Computed values

crystal & space group & method & remark & Hf$_3$Ti$_2$S$_5$Se$_5$–Mo$_3$Ti$_2$S$_5$Se$_5$ mixing energy (Cm endmembers as reference) [meV atom⁻¹] \\
\hline
Hf2MoTi2S5Se5 & Cm & HSE06 & doubtful: it includes the strain energy of another functional's geometry & 27.64 \\